{"formula": "the aqueous cleavage of the Ti-N bond of Ti(NH2)3-NHTi(NH2)3 (a cluster model of a nitrogen-rich nitride of Ti) by H2O2 (keeping its O-O bond)", "case": "3 further explicit waters, etchant at 1 mol/L, a path on which the metal first binds the new group", "xc": "ωB97M-V/SMD//B3LYP-D4", "remark": "this method missed its lab check; includes the metal's uptake of water; the metal may hold too few waters; forms with a further bridge, which can be much lower, were left out", "relative electronic energy of the product complex (separated reactants set to zero) [kJ mol⁻¹]": -574.5}
{"formula": "Si–O hydrolysis (cluster: Si(OSiH3)3-OSiH3, model for: SiO2, reagent and solvent: water)", "case": "model with 3 extra explicit waters, reacting associatively in pure water", "xc": "ωB97M-V/SMD//B3LYP-D4", "remark": "this method missed its lab check", "relative electronic energy of the product complex (separated reactants set to zero) [kJ mol⁻¹]": -26.5}